## CuHg2BS4 (I-4)
PBEsol, with HSE06's band energies results
weighted electron mobility μ(m*_DOS/me)^(3/2): 40 cm2/V·s
c-axis electron mobility (tetragonal, trigonal or hexagonal): 340 cm2/V·s

## trigonal As2 Hg1 O6 (P3̄1m)
PBEsol, with HSE06's band energies results
weighted electron mobility μ(m*_DOS/me)^(3/2): 23 cm2/V·s
c-axis electron mobility: 160 cm2/V·s